1. ScCuS2 (space group P3m1), neutral S vacancy (3-fold site), 36-atom cell, from the pure elements: PBEsol (remark: doubtful: it includes the strain energy of another functional's geometry) formation energy 3.4 eV
2. AgNaSe (space group P4/nmm), neutral vacancy on the Ag sublattice, 24-atom supercell, elemental reference states: PET-MAD-S 1.6 (machine-learned potential) formation energy 0.8 eV
3. GaY2N3 (space group P3m1), neutral Y-on-Ga antisite (site 2 of 2), 36-atom cell, from the pure elements: LDA (remark: doubtful: it includes the strain energy of another functional's geometry) formation energy -4.1 eV
4. LaO8P2Y (space group I-4m2), neutral vacancy on the P sublattice (site 1 of 2), 36-atom supercell, elemental reference states: PBEsol formation energy 12.3 eV